cubic germanium monoselenide (P2_13, cubic) was studied in DFT (r2SCAN), where its net magnetic moment equals 0.00 μB per atom.

Within r2SCAN+rVV10, rhombohedral BiGe2ScTe6 (R3, rhombohedral) is found to have a net magnetic moment of 0.00 μB per atom.

Within DFT (r2SCAN), damiaoite (In2Pt) is found to have a shear modulus of 31 GPa and a Young's modulus of 86 GPa.

Within r2SCAN+rVV10, the (101) surface of Ag6SiO4(SO4) (I41/amd) is found to have an ionization potential of 5.87 eV.

cubic Co4MnSbSn3Ti3 (P-43m, cubic) was studied in DFT (r2SCAN), where its bulk modulus equals 127 GPa.

cubic osmium trioxide (Pm-3m, cubic) was studied in DFT (r2SCAN), where its net magnetic moment equals 0.00 μB per atom.

Within DFT (r2SCAN), cubic Hf2IrOs3Zn2 (Pn-3m, cubic) is found to have a density of 16.84 g/cm³, an energy above competing phases of 256 meV/atom, a cohesive energy of 6.15 eV/atom and a states at Fermi level of 0.97 per eV per atom.

rhombohedral CdO6Sn2Sr (R3, rhombohedral) was studied in hybrid DFT (HSE06), where its calculated band gap equals 3.32 eV.

Within Meep, on r2SCAN, orthorhombic Al4CuGaW2 (Pmm2, orthorhombic) is found to have a wire-grid extinction ratio at 365 nm of 54.4 dB and a wire-grid transmittance at 365 nm of 58 %.

trigonal CeHfO6Ta (P312, trigonal) was studied in hybrid DFT (HSE06), where its calculated band gap equals 3.96 eV.

Within DFT (r2SCAN), hexagonal B6ScZr2 (P6/mmm, hexagonal) is found to have a net magnetic moment of 0.00 μB per atom.

Within mBJ, Pr2HfAs2F4 (P-3m1) (remark: 4f levels left out) is found to have a calculated excess of the least direct gap over the band gap in mBJ of 0.77 eV.